Q: What does r²SCAN molecular dynamics give for the recoil ejection of GeHSiCl3 from the surface of H-terminated Si0.5Ge0.5(100)-(2×1) (one H per dimer atom) after addition of 3.3 HCl per nm² (outward normal recoil of the whole GeHSiCl3 group, 1 Ge-Ge and 1 Ge-Si bonds to the surface, Ge 3.46 Å below the highest atom, 1.22 nm² cell at 0 K) (remark: not checked against measurements; it's so stretched that it may come apart)?
A: The estimated outward translational kinetic energy of emitted GeHCl3Si far from the surface, given a recoil of 9.963 eV is 2.27 eV.